First-principles data

Nitrogen substituting for oxygen (N<sub>O</sub>) (site 6 of 8) in orthorhombic HfTi<sub>2</sub>GeO<sub>8</sub> (space group Pmm2) (1 in 32) was studied in r2SCAN+D3(BJ), where its substitution energy equals 4.63 eV.
Within DFT-LDA, lead substituting for ruthenium (Pb<sub>Ru</sub>) in CsCl-type TiRu (1 in 16) (remark: doubtful: it includes the strain energy of another functional's geometry) is found to have a substitution energy of 3.10 eV.
Oxygen substituting for boron (O<sub>B</sub>) in rhombohedral Ba<sub>2</sub>Pt<sub>6</sub>BGe (space group R-3m) (1 in 4) was studied in r2SCAN meta-GGA (remark: doubtful), where its substitution energy equals -0.10 eV.
Within DFT (PBEsol), aluminum substituting for germanium (Al<sub>Ge</sub>) in rhombohedral SnGe<sub>3</sub>Te<sub>4</sub> (space group R3m) (1 in 12) is found to have a substitution energy of -0.03 eV.
Within BEEF-vdW, zinc substituting for gallium (Zn<sub>Ga</sub>) in tetragonal PdNiGa (space group P4/nmm) (1 in 8) is found to have a substitution energy of 0.76 eV.
Within r2SCAN meta-GGA, Rh substituting for Si in fluorite-type CoSi2 (space group Fm-3m) (1 in 16) is found to have a substitution energy of 0.69 eV.
Within SevenNet-0 (machine-learned potential), cobalt substituting for zinc (Co<sub>Zn</sub>) in tetragonal SrAu<sub>2</sub>ZnSn (space group I-4m2) (1 in 5) is found to have a substitution energy of 1.16 eV.
Iridium substituting for rhodium (Ir<sub>Rh</sub>) in tetragonal CeRh<sub>2</sub>Si<sub>2</sub> (space group I4/mmm) (1 in 10) was studied in DFT (PBEsol), where its substitution energy equals 0.04 eV.
Chlorine substituting for oxygen (Cl<sub>O</sub>) (4-fold site) in orthorhombic CaCu<sub>2</sub>O<sub>3</sub> (space group Pmmn) (1 in 24) was studied in SevenNet-0 (machine-learned potential), where its substitution energy equals 1.63 eV.
Within r2SCAN+rVV10, carbon substituting for phosphorus (C<sub>P</sub>) (next to 2 Al and 2 B) in monoclinic GaAl<sub>3</sub>B<sub>2</sub>P<sub>6</sub> (space group C2) (1 in 18) (remark: doubtful: the cell isn't fully relaxed) is found to have a substitution energy of 2.48 eV.
Phosphorus substituting for nitrogen (P<sub>N</sub>) in tetragonal Sr<sub>4</sub>In<sub>2</sub>N (space group I4<sub>1</sub>/amd) (1 in 4) was studied in r2SCAN+D3(BJ)-ATM (remark: doubtful: it includes the strain energy of another functional's geometry), where its substitution energy equals 0.36 eV.
Calcium substituting for titanium (Ca<sub>Ti</sub>) in NiAs-type TiSe (1 in 18) was studied in HSE06 hybrid DFT, where its substitution energy equals 0.12 eV.
Lu substituting for Y (6-fold site) in Y3CuO6 (space group P-1) (1 in 9) was studied in vdW-DF2 (remark: doubtful: it includes the strain energy of another functional's geometry), where its substitution energy equals 0.26 eV.
Within MACE-MPA-0 (machine-learned potential), hafnium substituting for vanadium (Hf<sub>V</sub>) in cubic VMo (space group Pm-3m) (1 in 16) is found to have a substitution energy of 0.92 eV.
Sb substituting for Hf in SrHfO3 (space group R-3c) (1 in 6) was studied in r2SCAN+D3(BJ) (remark: doubtful: it includes the strain energy of another functional's geometry), where its substitution energy equals 8.19 eV.
Iridium substituting for magnesium (Ir<sub>Mg</sub>) in wurtz-stannite MgCu<sub>2</sub>SiS<sub>4</sub> (1 in 4) was studied in PET-OMat-S (machine-learned potential), where its substitution energy equals 4.40 eV.
Mg substituting for Ag (site 1 of 2) in Ag3BiSe4 (space group I-42m) (1 in 12) was studied in PET-OMat-S (machine-learned potential), where its substitution energy equals -2.26 eV.
Vanadium substituting for titanium (site 6 of 6) in trigonal Ti<sub>2</sub>CN (space group P3m1) (1 in 24) was studied in MACE-MPA-0 (machine-learned potential), where its substitution energy equals 1.50 eV.
Platinum substituting for ruthenium (Pt<sub>Ru</sub>) in tetragonal TiRu<sub>4</sub>Al<sub>3</sub> (space group I4/mmm) (1 in 16) was studied in r2SCAN meta-GGA, where its substitution energy equals -1.39 eV.
Within rMS-RPBEl, germanium substituting for titanium (Ge<sub>Ti</sub>) in LiNbO3-type MgTiO<sub>3</sub> (space group R3c) (1 in 8) (remark: doubtful: it includes the strain energy of another functional's geometry) is found to have a substitution energy of 4.47 eV.
Within r2SCAN meta-GGA, nickel substituting for rhodium (Ni<sub>Rh</sub>) in cubic IrRhZnAl (space group F-43m) (1 in 8) (remark: doubtful) is found to have a substitution energy of 0.63 eV.
Within DFT-LDA, aluminum substituting for gallium (Al<sub>Ga</sub>) in tetragonal Ca<sub>3</sub>Pt<sub>4</sub>Ga<sub>4</sub> (space group I-42m) (1 in 12) (remark: doubtful: it includes the strain energy of another functional's geometry) is found to have a substitution energy of -0.36 eV.
Within HSE06 hybrid DFT, tin substituting for iridium (Sn<sub>Ir</sub>) (next to 3 Ir and 7 Si) in monoclinic Ir<sub>4</sub>Si<sub>5</sub> (space group P2<sub>1</sub>/m) (1 in 16) (remark: doubtful: it includes the strain energy of another functional's geometry) is found to have a substitution energy of 4.80 eV.
Antimony substituting for vanadium (Sb<sub>V</sub>) in monoclinic Y<sub>2</sub>VO<sub>5</sub> (space group C2/c) (1 in 4) was studied in AM05 (remark: doubtful: it includes the strain energy of another functional's geometry), where its substitution energy equals 3.44 eV.
Tin substituting for silicon (Sn<sub>Si</sub>) (3-fold site) in trigonal Yb<sub>3</sub>Si<sub>5</sub> (space group P31m) (1 in 15) was studied in optB86b-vdW (remark: doubtful: it includes the strain energy of another functional's geometry), where its substitution energy equals 0.10 eV.
Bi substituting for Te (site 3 of 3) in In4Ga2Te3Se3 (space group P3m1) (1 in 9) was studied in DFT-LDA (remark: doubtful: it includes the strain energy of another functional's geometry), where its substitution energy equals 1.24 eV.
Within r2SCAN+D3(BJ)-ATM, cesium substituting for barium (Cs<sub>Ba</sub>) (14-fold site) in hexagonal Ba<sub>5</sub>Bi<sub>3</sub> (space group P6<sub>3</sub>/mcm) (1 in 20) is found to have a substitution energy of 0.71 eV.
P substituting for Te in wurtzite ZnTe (space group P63mc) (1 in 18) was studied in HSE06 hybrid DFT (remark: doubtful: it includes the strain energy of another functional's geometry), where its substitution energy equals 1.75 eV.
Pb substituting for In in Pt8In2P (space group Cmmm) (1 in 6) was studied in HSE06 hybrid DFT (remark: doubtful: it includes the strain energy of another functional's geometry), where its substitution energy equals 1.15 eV.
Sb substituting for Te (site 2 of 4) in Cd5Hg3Se2Te6 (space group Pmm2) (1 in 12) was studied in PET-OMat-S (machine-learned potential), where its substitution energy equals 1.26 eV.
Silicon substituting for gallium (Si<sub>Ga</sub>) in rhombohedral Y<sub>3</sub>GaN (space group R-3m) (1 in 7) was studied in DFT (PBEsol), where its substitution energy equals 0.06 eV.
Within DFT (PBEsol), chlorine substituting for selenium (Cl<sub>Se</sub>) in orthorhombic Ba<sub>2</sub>SeTe (space group Pmmn) (1 in 8) (remark: doubtful) is found to have a substitution energy of -0.18 eV.